Simulation summary

## ZnO(0001) (wurtzite, hydroxylated, 5.6 bridging OH/nm²), surface Zn atom (bonded to 4 O; 1.3 Å below the adsorbate-free surface's top heavy atom) beside the adsorbed product of the step O-Sn(OMe)3* + H2O → O-Sn(OH)(OMe)2* + MeOH (earlier: Sn(OMe)4 monomer binds at O-H and loses OMe as MeOH), adsorbed at an areal density of 0.92/nm²
r2SCAN ΔSCF on r2SCAN+rVV10 geometries results
remark: its lab check passed, but had no case like this; the slab has an unscreened polarization field; the product may have lower forms
final-state (screening) contribution to the Zn 2p3/2 binding energy shift from the substrate line: 0.17 eV